First-principles data

According to HSE, AgRhCu3 (space group P2/m) has a volume of 14 Å³/atom.

At the GGA-PBEsol level, OSc₂ (space group No. 164) shows a volume of 15 Å³/atom.

At the AM05 level, Na2Sb2STe2Se (space group P1) shows a volume of 30 Å³/atom.

According to r²SCAN, Br₄In₂Se (space group No. 139) has a volume of 35 Å³/atom.

At the r²SCAN level, GaOTi₂ (space group No. 160) shows a volume of 13 Å³/atom.

At the PET-MAD-S 1.6 (machine-learned potential) level, Cu₃W₄ (space group No. 191) shows a volume of 14 Å³/atom.

At the HSE level, YRhC2 (space group Amm2) (-2% uniaxial strain along [010]) shows a volume of 13 Å³/atom.

At the PET-OMAD-S (machine-learned potential) level, Ag₂Se₃Si (space group No. 36) shows a volume of 24 Å³/atom.

According to GGA-PBEsol, Al₂GaN₃ (space group No. 139) (at 20 GPa) has a volume of 8 Å³/atom.

At the r²SCAN level, ordered WRu₃Al₁.₅Ga₀.₅ (space group No. 107) shows a volume of 14 Å³/atom.

According to PET-OMat-S (machine-learned potential), AlCu₂S₄Sc (space group No. 121) has a volume of 20 Å³/atom.

According to r2SCAN+rVV10, Ag₃Ti₂ (space group No. 12) has a volume of 17 Å³/atom.

At the r2SCAN+rVV10 level, PtTe5 (space group Cmmm) (at 3 GPa) shows a volume of 28 Å³/atom.

According to optB88-vdW, Cu₅In (space group No. 189) has a volume of 14 Å³/atom.

At the optB86b-vdW level, IrSrZn (space group No. 74) shows a volume of 19 Å³/atom.

At the PET-OMat-S (machine-learned potential) level, Ba₃Y (space group No. 65) shows a volume of 52 Å³/atom.

According to PET-MAD-S 1.6 (machine-learned potential), CaCs₂F₆Mg (space group No. 225) has a volume of 16 Å³/atom.

At the r²SCAN level, Ni3ZnC (space group Pm-3m) (-0.8% biaxial strain in the (001) plane) shows a volume of 10 Å³/atom.

According to r2SCAN+rVV10, LiPSn (space group No. 156) has a volume of 22 Å³/atom.

At the LDA level, CaHNa₂Sb (space group No. 123) shows a volume of 20 Å³/atom.

According to HSE12+SOC, HfIn₃Nb₂Ti₆ (space group No. 65) (+2.4% biaxial strain in the (001) plane) has a volume of 19 Å³/atom.

At the GGA-PBEsol level, AtH₄N (space group No. 44) shows a volume of 17 Å³/atom.

At the SCAN level, Al₂GaHf (space group No. 139) shows a volume of 17 Å³/atom.

At the PET-OMat-S (machine-learned potential) level, K2PbSnAs2 (space group P3m1) shows a volume of 34 Å³/atom.